Simulation summary

alpha-BeO, vacancy–vacancy defect pair (VO–VO), charge 0, atom: Be with 2 O at 1.65 Å, 1.6 Å from the defect / PBEsol ΔSCF on r2SCAN geometries (remark: such values missed their lab check, which had only other elements) / E<sub>B</sub>(Be 1s) − E<sub>B</sub>(Be 1s, perfect crystal): -0.87 eV